Ba2TeI2 (P-3m1); r²SCAN+rVV10; ΔHf: -2.04 eV per atom
YCr2SbO8 (P21); r²SCAN+U; ΔHf: -2.17 eV per atom
lead chlorobromide (PbBrCl) (Pnma); r²SCAN+rVV10; ΔHf: -1.28 eV per atom
HfNi12Zn3 (Im-3m); GGA-PBEsol; ΔHf: -0.22 eV per atom